r2SCAN predicts that a lattice O atom given an initial recoil energy in ZnGaInO4 (layered, Ga/Zn-ordered structure, axes b < a < c, bonded to 3 In and 1 Zn, 182-atom cell at 0 K, kicked along [0.04 1 0.49], 31° from pointing at a bonded neighbour, on a line that passes 1.1 Å from the O atom 2.6 Å ahead, one trajectory after a recoil of 20.6 eV) (remark: not checked against measurements; may be off, as a trajectory didn't conserve energy well) has an excess potential energy ΔE_pot over the pristine lattice at the trajectory's highest-energy snapshot of 15.61 eV.